HSE06 with spin-orbit coupling gives TlAgSe in No. 62 a minimum direct gap minus fundamental gap from HSE06 with spin-orbit coupling of 0.10 eV and a spin–orbit lowering of the HSE06 gap E$_g$ of 0.15 eV. HSE06 with spin-orbit coupling predicts that Si2BAs in Pna21 has a minimum direct gap minus fundamental gap from HSE06 with spin-orbit coupling of 0.00 eV and a spin–orbit lowering of the HSE06 gap E$_g$ of 0.02 eV. HSE06 with spin-orbit coupling predicts that PdGeS$_3$ in No. 51 has a minimum direct gap minus fundamental gap from HSE06 with spin-orbit coupling of 0.25 eV and a spin–orbit lowering of the HSE06 gap E$_g$ of 0.00 eV. HSE06 with spin-orbit coupling predicts that full-Heusler Sr$_2$AuBi has a minimum direct gap minus fundamental gap from HSE06 with spin-orbit coupling of 0.00 eV and a spin–orbit lowering of the HSE06 gap E$_g$ of 0.26 eV. HSE06 with spin-orbit coupling gives Ba2Ta4Se3S5 in Pm a minimum direct gap minus fundamental gap from HSE06 with spin-orbit coupling of 0.22 eV and a spin–orbit lowering of the HSE06 gap E$_g$ of 0.06 eV. HSE06 with spin-orbit coupling gives K$_5$NaHg$_3$PbSn$_2$ in No. 12 a minimum direct gap minus fundamental gap from HSE06 with spin-orbit coupling of 0.09 eV, a spin–orbit lowering of the HSE06 gap E$_g$ of -0.51 eV and a HSE06 band gap without SOC of 0.00 eV. HSE06 with spin-orbit coupling gives CsMoO3F in I-42m a minimum direct gap minus fundamental gap from HSE06 with spin-orbit coupling of 0.00 eV and a spin–orbit lowering of the HSE06 gap E$_g$ of 0.00 eV. HSE06 with spin-orbit coupling predicts that La$_3$BiS$_3$ in No. 161 has a minimum direct gap minus fundamental gap from HSE06 with spin-orbit coupling of 0.00 eV and a spin–orbit lowering of the HSE06 gap E$_g$ of 0.20 eV.